Simulation summary

Fe3Ni2Cu (C2) by v2-sregTM -> magnetization M 1.53 μB/atom
LaBiTe (P4/nmm), tellurium-site phosphorus (P_Te), substituted fraction x = 1/8 by hybrid DFT (HSE06) (remark: doubtful: it includes the strain energy of another functional's geometry) -> energy of substitution 2.08 eV
TlHfS₂F (010) surface (P2₁/m), film thickness 3.6 Å by HSE12 -> ionization energy 6.81 eV
CsCaSbCl₆ (P312), neutral oxygen in an interstitial position (Oᵢ), periodic cell with 27 atoms by DD-RSH-CAM -> computed largest gap near E_F 5.869 eV, computed electronic gap between occupied and empty levels 5.869 eV